Computed values

1. Y3Sc3C2 in C2/m, C2/m order with 61% unlike pairs: rev-vdW-DF2 (remark: doubtful: it includes the strain energy of another functional's geometry) total-energy difference E − E(ordered C2) -7.034 meV/atom